First-principles data

* gaseous MoOBr, name: bromooxomolybdenum: binary-encounter-Bethe (BEB) theory on Hartree-Fock orbitals with an ωB97M-V threshold (remark: not checked against measurements; Hartree-Fock's electronic state may differ from DFT's) maximum total electron-impact ionization cross section 9.54 Å², electron energy at the peak of the ionisation cross section 72 eV
* clean Mo(110), C atom (in C4F4; bonded to F and 2 C, and to Mo of the surface) of reacted hexafluorobutadiene (split into C4F4 (on Mo) and 2 × F (on Mo)), θ = 0.89 nm⁻²: RPBE ΔSCF on r2SCAN+rVV10 geometries (remark: its lab check passed, but had no case like this; other products may be lower) C 1s BE (vs. EF, one-point calibration to experiment) 286.14 eV
* bare Ru(0001), band of the antisymmetric C-H stretch of CH3 bonded to Si (2 modes per cell) at the reacting site before the step Cl* + SiMe3* → SiMe3Cl (earlier: SiMe3Cl dissociates at its bond to Cl), 1.0 nm² cell: rev-vdW-DF2 (remark: such values missed their lab check in r2SCAN+rVV10) intensity-weighted average harmonic wavenumber 3002 cm^-1
* amorphous InGaZnO4 of low density (5.53 g/cm³), O atom (bonded to 1 In and 2 Ga; 2.73 Å from the defect) at an O vacancy holding two H (charge +2; as one H on metal and a hydroxyl; the missing O was bonded to 2 In and 2 Zn; nearest metals In at 1.9 Å, In at 2.1 Å, Zn at 2.4 Å, Zn at 3.1 Å and Ga at 3.6 Å): r2SCAN (remark: not checked against measurements; a learned potential made the glass; without the cell's charged background, about 0.2 eV higher per unit of positive charge; with the core hole its sign may differ) initial-state ΔBE(O 1s) vs. the O mean in the defect-free film 0.32 eV, O 1s binding energy shift in the initial-state approximation, relative to the same atom without the defect 0.31 eV
* 180° domain boundary on (10-10) in wurtzite SiC, m-plane IDB*, +4% basal-plane biaxial strain: r2SCAN+rVV10 (remark: not checked against measurements) domain-wall energy 391.2 mJ/m², domain-wall motion barrier per unit wall area 853.7 mJ/m², lattice depinning field of the domain wall moving as a whole, 0 K 33 MV/cm, polarization change from one side of the DW to the other 353.5 μC cm⁻²
* amorphous HfO2 with 6.7×10¹⁴ OH/cm², reaction O-H* + BuCCH → O-(BuCCH·H)* (BuCCH = 1-hexyne), lateral cell area 1.19 nm², under 10 Pa of gas: transition-state theory on ωB97M-V//r2SCAN+rVV10 (remark: r2SCAN+rVV10 missed its lab check on sticking probabilities; a lower path may exist; one patch of a glass that a learned potential made) log10 of the net rate per site in s⁻¹ at 150 °C, ignoring competing reactions -12.6, log10 of the net rate per site in s⁻¹ at 250 °C, ignoring competing reactions -10.6, log10 of the net rate per site in s⁻¹ at 350 °C, ignoring competing reactions -9.2, log10 of the net rate per site in s⁻¹ at 450 °C, ignoring competing reactions -8.2
* alpha-AlF3 (space group R-3c), Ni on Al's site: DD-RSH-CAM (remark: less sure for a partly filled d or f shell; the host's gap may be too wide; this method missed its lab check) charge-state transition level (1+/0) referenced to the VBM 1.30 eV, donor ionization energy (1+/0) 14.22 eV, acceptor ionization energy (0/1-) 7.04 eV, charge-state transition level (0/1-) under the CBM 8.48 eV
* SiBr3I* → SiBr2I* + Br* on the Si-terminated NbSi2(10-12) surface: harmonic transition-state theory on RPBE//rev-vdW-DF2 (remark: only an estimate, as no saddle converged; the reactant is unbound in this method, so this means little) log10 kf(200 °C) in s⁻¹ 7.3, log10 kf(300 °C) in s⁻¹ 8.2, log10 kf(400 °C) in s⁻¹ 8.8
* P substituting for Al at the Σ5 (310)[001] symmetric tilt grain boundary in RhAl with the CsCl structure, substitutional at the most compressed Al site, one solute per 0.84 nm²: r2SCAN (remark: not checked against measurements) solute segregation energy, referenced to a substitutional site in bulk RhAl (negative values favour segregation) -1.07 eV
* Mo_i in a-SiN:H ([H] = 20 at.%), for q = 0, averaged over cells with only the lowest-energy site of each counted: DD-PBE0 on r2SCAN geometries (remark: not checked against measurements; the glass is a bond-switching model; the glass settled further in some cells; this method may prefer other sites) dissolution energy with respect to a free Mo atom -2.27 eV
* the gas-phase ion-pair formation e⁻ + SiCl(OMe) → Si(OMe)⁺ + Cl⁻ + e⁻: CCSD(T)//ωB97X-D3(BJ) (remark: not checked against measurements) minimum energy thermochemically required for the reaction at 0 K 7.30 eV
* gaseous RuI(CO)2, name: dicarbonyliodoruthenium: ωB97X-D3(BJ) Ru partial atomic charge (Hirshfeld) 0.35 e, I partial atomic charge (Hirshfeld) -0.27 e, lowest net charge of one carbonyl ligand from Hirshfeld population analysis -0.05 e, most positive stockholder (Hirshfeld) charge on a single carbon monoxide ligand -0.03 e, Ru Hirshfeld spin population 0.99, I Hirshfeld spin population 0.01